SnCoAg2S4 (space group I-42m, no. 121) was studied in GGA-PBEsol (remark: not the ground state), where its formation enthalpy equals -0.22 eV atom⁻¹. LiCa2SrBa (space group P4/mmm, no. 123) was studied in r2SCAN+SOC, where its formation enthalpy equals 0.12 eV atom⁻¹. Mg2PtSrSi (space group I4mm, no. 107) was studied in r2SCAN+rVV10 (remark: doubtful: it includes the strain energy of another functional's geometry), where its formation enthalpy equals -0.65 eV atom⁻¹. ScPdGa (space group P-6m2) was studied in vdW-DF2, where its formation enthalpy equals -0.71 eV atom⁻¹. MgLi2SiSe4 (space group I-42m) was studied in SCAN, where its formation enthalpy equals -1.12 eV atom⁻¹. InLiO2 (space group R-3m, no. 166) was studied in HSE, where its formation enthalpy equals -1.79 eV atom⁻¹. Within r2SCAN+D3(BJ)-ATM, Rb2Li2ZnCdSe4 (space group C222) is found to have a formation enthalpy of -1.25 eV atom⁻¹. Within OFR2, MgScAu2Si2 (space group P-6m2) is found to have a formation enthalpy of -0.59 eV atom⁻¹.